Computed values

## VTe3 (Cmcm), 2 GPa
SG4 results
density of states within about 0.2 eV of the Fermi level: 0.509 states/eV per atom

## Ta4Ti5 (I4/mmm)
PBEsol results
density of states within about 0.2 eV of the Fermi level: 1.873 states/eV per atom